Simulation summary

compound & space group & system & theory & result \\
\hline
Lu$_{3}$CuO$_{5}$ & P2$_{1}$/c & - & r2SCAN meta-GGA & heat of formation -3.25 eV per atom \\
LiGaAl$_{2}$As$_{2}$Se$_{2}$ & P-4m2 & light: 520, lifetime: 1, gap: HSE06, bands: semilocal & a photovoltaic cell's simulation (drift-diffusion, with HSE06's gap and AMSET on r²SCAN's bands) & power conversion efficiency under 520 nm laser illumination 54.6 %; V$_{oc}$ under 520 nm laser irradiation 1.79 V; I$_{sc}$ per watt of incident laser power at 520 nm 394 mA/W; FF under 520 nm laser irradiation 77 % \\